{"formula": "B1 KF(100)/cubic RbF(100) heterojunction", "xc": "r2SCAN+rVV10 with HSE06 band edges", "barrier height for holes going from KF to RbF [eV]": -0.468, "barrier height for electrons going from RbF to KF [eV]": 0.190}
{"formula": "Pm-3m SrTiO3(110) on F-43m GaN(110)", "experimental value": "the interface of GaN with SrTiO3: valence band offset = 0.1 eV (GaN's edge is the higher, MBE film, XPS), conduction band offset = 0.2 eV (GaN's edge is the higher, MBE film, XPS)", "xc": "r2SCAN+rVV10 with HSE06 band edges", "barrier height for holes going from SrTiO3 to GaN [eV]": -1.36, "barrier height for electrons going from GaN to SrTiO3 [eV]": -1.03}
{"formula": "cubic BaF2(111) deposited on monoclinic YTaO4(001), coincidence cell 2", "xc": "r2SCAN+rVV10", "work of interfacial separation [J/m^2]": 1.09, "minimum atom–atom distance between film and substrate [Å]": 2.14, "interface dipole potential step ΔV [eV]": -1.53}
{"formula": "Mg2Pd2Si", "sg": "C2/c", "xc": "DFT (r2SCAN)", "mean atomic volume [Å3/atom]": 16.8}
{"formula": "BiAlO3/NaSbO3 heterojunction, pseudomorphic on NdGaO3(001)", "xc": "a dielectric-dependent hybrid + SOC", "remark": "this method failed a lab check: barrier for electrons", "barrier height for electrons going from BiAlO3 to NaSbO3 [eV]": -0.580}
{"formula": "Fm-3m NaI(100) on Fm-3m PbTe(100), fit 2", "xc": "r2SCAN+rVV10", "work of interfacial separation [J/m^2]": 0.238, "minimum atom–atom distance between film and substrate [Å]": 3.43, "interface dipole potential step ΔV [eV]": 0.0175}
{"formula": "cubic In3ClF2", "sg": "P213, No. 198", "xc": "r2SCAN+rVV10", "magnetic moment [μB/atom]": 0.00}
{"formula": "Cd(0001) on HfO2(001) (tetragonal zirconia structure)", "xc": "r2SCAN+rVV10", "equilibrium interface separation deq [Å]": 2.68}
{"formula": "tetragonal Ba2OTe(001) deposited on B2 TlCl(110)", "xc": "r2SCAN+rVV10", "work of interfacial separation [J/m^2]": 0.465, "minimum atom–atom distance between film and substrate [Å]": 3.17, "interface dipole potential step ΔV [eV]": -0.754}
{"formula": "orthorhombic AlInN2(110) [wurtzite (10-10)] deposited on γ-Ca2GeO4(100)", "xc": "r2SCAN+rVV10", "work of interfacial separation [J/m^2]": 2.09, "minimum atom–atom distance between film and substrate [Å]": 1.91, "interface dipole potential step ΔV [eV]": 2.47}
{"formula": "tetragonal CdZnTe2(100) [zincblende (110)] deposited on orthorhombic CaZrO3(100)", "xc": "r2SCAN+rVV10", "work of interfacial separation [J/m^2]": 0.516, "minimum atom–atom distance between film and substrate [Å]": 2.21, "interface dipole potential step ΔV [eV]": 0.790}
{"formula": "Pm-3m LaPb3(110) on P63mc AlN(11-20)", "xc": "r2SCAN+rVV10", "minimum atom–atom distance between film and substrate [Å]": 2.50, "interface dipole potential step ΔV [eV]": -0.452}
{"formula": "P63/mmc Ru(10-11) on F-43m ZnS(110)", "xc": "r2SCAN+rVV10", "minimum atom–atom distance between film and substrate [Å]": 2.25, "interface dipole potential step ΔV [eV]": 0.744}
{"formula": "In0.25Al0.75As0.375P0.625/ZnS0.4375Te0.5625 on In0.125Ga0.875As(110)", "xc": "HSE06 + SOC", "barrier height for holes going from In0.25Al0.75As0.375P0.625 to ZnS0.4375Te0.5625 [eV]": -0.134, "calculated bandgap of In0.25Al0.75As0.375P0.625 [eV]": 1.99, "calculated bandgap of ZnS0.4375Te0.5625 [eV]": 2.03}
{"formula": "hexagonal WNiP", "sg": "P-62m, No. 189", "xc": "DFT (r2SCAN)", "magnetic moment [μB/atom]": 0.00}
{"formula": "Zr9O10", "sg": "C2", "xc": "the RPA on the rivals' mixture (on r2SCAN's orbitals)", "RPA energy with respect to decomposition products [meV atom⁻¹]": 38}
{"formula": "R-3m TlBiS2(10-14) on Fd-3m ZnGa2O4(100)", "xc": "r2SCAN+rVV10 with HSE06 band edges", "barrier height for holes going from TlBiS2 to ZnGa2O4 [eV]": 3.24, "barrier height for electrons going from ZnGa2O4 to TlBiS2 [eV]": -0.779}
{"formula": "Fm-3m SrO(100) on Fm-3m HfO2(111)", "xc": "r2SCAN+rVV10", "work of interfacial separation [J/m^2]": 0.449, "minimum atom–atom distance between film and substrate [Å]": 2.79, "interface dipole potential step ΔV [eV]": -0.356}
{"formula": "SiO2(100) [P41212]/hexagonal SrAs(10-10) heterojunction", "xc": "r2SCAN+rVV10 with HSE06 band edges", "barrier height for holes going from SiO2 to SrAs [eV]": -4.20, "barrier height for electrons going from SrAs to SiO2 [eV]": 2.78}
{"formula": "orthorhombic ZrNbAl6", "sg": "Cmmm, No. 65", "xc": "DFT (r2SCAN)", "energy liberated by reaction with solid Al [eV per Al atom]": 0.00, "mass of Al taken up in step 1 relative to initial sample mass [%]": 0.0}
{"formula": "R-3c LaAlO3(10-14) on Fm-3m CeO2(110)", "xc": "r2SCAN+rVV10", "work of interfacial separation [J/m^2]": 1.42, "minimum atom–atom distance between film and substrate [Å]": 2.28, "interface dipole potential step ΔV [eV]": 1.55}
{"formula": "rhombohedral Hg4InGa7O16", "sg": "R-3m, No. 166", "xc": "r2SCAN+rVV10", "volumetric mass density [g cm⁻³]": 8.30, "energy of cohesion [eV atom⁻¹]": 4.19}
{"formula": "B1 MgO(100)/cubic CaS(100) heterojunction", "xc": "r2SCAN+rVV10 with HSE06 band edges", "barrier height for holes going from MgO to CaS [eV]": -1.39, "barrier height for electrons going from CaS to MgO [eV]": 1.91}
{"formula": "orthorhombic Ni5ZnSi2", "sg": "Cmmm, No. 65", "xc": "DFT (r2SCAN)", "shear modulus [GPa]": 84, "elastic modulus (E) [GPa]": 222}